Sc5AgAu4 (space group P4/mmm) by r²SCAN => ΔE_f -0.74 eV/atom
Sr2PtZn (space group Amm2) by r²SCAN => ΔE_f -0.63 eV/atom
PbCoPuO6 (space group P-31c) by r2SCAN+U => ΔE_f -1.83 eV/atom
La4SbSe3 (space group I4/mmm) by r2SCAN+rVV10 => ΔE_f -2.07 eV/atom
Ba3O(CO4) (space group I4/mcm) by r²SCAN => ΔE_f -2.53 eV/atom
Pd2Pt2P (space group Ccc2) by r²SCAN => ΔE_f -0.35 eV/atom
C9H17NO6 (space group P21) by r2SCAN+rVV10 => ΔE_f -0.52 eV/atom
La2Rh4Sn3Ge (space group P-4m2) by r²SCAN => ΔE_f -0.81 eV/atom
Sr3Ir4Sn4 (space group I-43m) by r²SCAN => ΔE_f -0.58 eV/atom
LiWSbO6 (space group Pbcn) by r²SCAN => ΔE_f -2.06 eV/atom
C32H16Cl2N8Sn (space group P-1) by r2SCAN+rVV10 => ΔE_f 0.00 eV/atom
Pb2MnPuO6 (space group C2/m) by r2SCAN+U => ΔE_f -2.12 eV/atom
IBr3Cl2 (space group C2/c) by r2SCAN+rVV10 => ΔE_f -0.11 eV/atom
Ba2Pt(OH)8 (space group Pbca) by r²SCAN => ΔE_f -1.51 eV/atom
AgSnBi (space group R-3m) by r2SCAN+rVV10 => ΔE_f 0.09 eV/atom
YRhPdIn (space group F-43m) by r²SCAN => ΔE_f -0.80 eV/atom
K2InUBr6 (space group C2/m) by r2SCAN+U => ΔE_f -1.65 eV/atom
CsPu3F10 (space group C2/m) by r2SCAN+U => ΔE_f -4.01 eV/atom
LaCu4As2 (space group P42/mnm) by r²SCAN => ΔE_f -0.49 eV/atom
LaScZrIr2 (space group I-4m2) by r²SCAN => ΔE_f -0.85 eV/atom
ScPd2Si (space group Cmcm) by r²SCAN => ΔE_f -0.94 eV/atom
FeIrAl2 (space group I4/mmm) by r²SCAN => ΔE_f -0.62 eV/atom
K2MgMnF6 (space group Fm-3m) by r2SCAN+U => ΔE_f -3.31 eV/atom
SrTi(PO4)2 (space group C2/c) by r²SCAN => ΔE_f -2.95 eV/atom
Cs2Cu(SeO4)2 (space group P-1) by r2SCAN+U => ΔE_f -1.26 eV/atom
TlLaZnTe3 (space group Cmcm) by r2SCAN+rVV10 => ΔE_f -1.03 eV/atom
RaMg2Se3 (space group Immm) by r2SCAN+rVV10 => ΔE_f -1.73 eV/atom
LaMg6Ag6 (space group Immm) by r²SCAN => ΔE_f -0.18 eV/atom
Dy5V2O12 (space group P-1) by r2SCAN+U => ΔE_f -3.54 eV/atom
K2BaThO4 (space group P2/m) by r²SCAN => ΔE_f -2.77 eV/atom
FeRhPt6 (space group P4/mmm) by r²SCAN => ΔE_f -0.15 eV/atom
Mg2Pd8Sb (space group C2/m) by r²SCAN => ΔE_f -0.47 eV/atom